First-principles data

a free-standing (001) film of 6 cation layers cut from β (C2/m) Ga2O3, indexed on a 12.2 × 3.0 × 5.8 Å cell, 2×1 cell, with 5 H2O taken up on each face per 37 Å² cell by one-shot HSE06 on r2SCAN+rVV10 orbitals and geometries (remark: not checked against measurements) -> energy relative to the bulk β (C2/m) phase and free H2O at 0 K -169.6 meV per cation